DFT results

At the DFT-PBEsol level, BiCa2O6Ta in P2_1/c shows a theoretical VBM–CBM gap of 0.15 eV.

At the DFT-PBE level, B2CoFe in Pmn2_1 shows a longest B–X distance (X = first-shell neighbor) of 1.810 Å.

According to DFT-r2SCAN, Pd3Pt2RuSi3 in Pm (-0.75% [100] uniaxial strain) has a longest Si–X distance (X = first-shell neighbor) of 2.618 Å and an average transverse strain of 0.336 %.

According to DFT-HSE06, CaH2O2 in P-3m1 (biaxially strained by +4.5% in the (0001) plane) has a theoretical VBM–CBM gap of 5.55 eV.

At the DFT-PBE level, a sheet of PtSSe (+1% biaxial strain in its plane) shows a CBM depth below vacuum of 4.50 eV.

According to DFT-PBE, boron phosphide (BP) in R-3m has a ΘD (elastic) of 1051 K. Measurements on BP (sphalerite, F-43m) find a Debye temperature of 980 K (approximate).

At the DFT-PBE level, nickel (Ni) in Fm-3m (pressure: 6 GPa) shows a theoretical VBM–CBM gap of 0.00 eV. Experimentally, Ni (Fm-3m) at ambient pressure has a band gap of 0 eV (a metal, no gap).

According to PBE+D3(BJ), I3Na in I4/mmm has a formation energy per atom of -0.86 eV per atom.